Computed values

bare Pt(111) vs. a-SiO2 (4.1 OH/nm²), initial uptake of HfCl4 with no inhibitor, precursor pressure of 10 Pa by transition-state theory on r2SCAN+rVV10 (no better than guessing on published processes) (remark: this method missed its lab check on sticking probabilities; first steps on ideal surfaces, not a film's selectivity; one patch of a glass that a learned potential made; the slab has a lower form; this approach missed its lab check on selectivity; uptake on Pt(111) may be too high) => log10 of the uptake rate on Pt(111) over that on SiO2 (150 °C) 0.0, log10 of the uptake rate on Pt(111) over that on SiO2 (250 °C) 0.0, log10 of the uptake rate on Pt(111) over that on SiO2 (350 °C) -0.9